We ran HSE06 ΔSCF on r2SCAN geometries on the Ga_Si–Mg_Si center in low quartz (silicon dioxide) (charge -1, atom: Mg with 4 O at 1.81 to 2.02 Å, part of the defect) (remark: such values missed their lab check, which had only other elements; the frozen core may make Mg's shifts 10 to 20% too large) and found that its Mg 2p XPS chemical shift vs. Mg on the Si site (q = -2) is 2.98 eV. When the Mg_Ga–Sn_Ga center in β-gallia [C2/m] (charge 0, on the Ga site with 6 O at 1.94 to 2.07 Å, atom: Mg with 6 O at 1.99 to 2.17 Å, part of the defect) is calculated with PBEsol ΔSCF on r2SCAN geometries (remark: such values missed their lab check, which had only other elements; the frozen core may make Mg's shifts 10 to 20% too large), the Mg 2p XPS chemical shift vs. Mg on the Ga site (q = -1) is 0.43 eV. When the Mg_Hf–W_Hf center in HZO (HfZrO4) [Pc] (polar orthorhombic phase, Hf and Zr in alternate (001) planes, charge 0, atom: Mg with 7 O at 2.04 to 2.44 Å, part of the defect) is calculated with PBEsol ΔSCF on r2SCAN geometries (remark: such values missed their lab check, which had only other elements; the frozen core may make Mg's shifts 10 to 20% too large), the Mg 2p XPS chemical shift vs. Mg on the Hf site (q = -2) is 0.36 eV. When the Hf_Zr–Mg_Zr center in m-zirconium oxide (charge 0, atom: Mg with 7 O at 2.03 to 2.35 Å, part of the defect) is calculated with PBEsol ΔSCF on r2SCAN geometries (remark: such values missed their lab check, which had only other elements; the frozen core may make Mg's shifts 10 to 20% too large), the Mg 2p XPS chemical shift vs. Mg on the Zr site (q = -2) is 0.42 eV. We ran r2SCAN ΔSCF on the Sc_Mg–H_i center in magnesia (MgO) [Fm-3m] (charge 0, atom: Mg with 1 H at 1.82 Å and 6 O at 2.08 to 2.28 Å, 1.8 Å from the defect) (remark: such values missed their lab check, which had only other elements; the frozen core may make Mg's shifts 10 to 20% too large) and found that its Mg 2p XPS chemical shift relative to the defect-free host is 0.20 eV, its initial-state Mg 2p binding-energy shift with respect to the pristine crystal is 0.29 eV and its screening contribution to the Mg 2p binding-energy shift with respect to the pristine crystal is -0.09 eV. We ran HSE06 ΔSCF on r2SCAN geometries on the Mg_Al–V_Al center in rhombohedral lanthanum aluminum oxide (charge -2, atom: Mg with 5 O at 1.94 to 1.99 Å, part of the defect) (remark: such values missed their lab check, which had only other elements; the frozen core may make Mg's shifts 10 to 20% too large) and found that its Mg 2p XPS chemical shift vs. Mg on the Al site (q = -1) is 0.60 eV. When the Mg_Ga–V_As center in zincblende gallium(III) arsenide (charge -2, atom: Mg with 3 As at 2.61 to 2.72 Å and 2 Ga at 2.89 to 3.30 Å, part of the defect) is calculated with HSE06 ΔSCF on r2SCAN geometries (remark: such values missed their lab check, which had only other elements; one k-point can split like atoms by about 0.3 eV; the frozen core may make Mg's shifts 10 to 20% too large), the Mg 2p XPS chemical shift vs. Mg on the Ga site (q = -1) is 0.57 eV.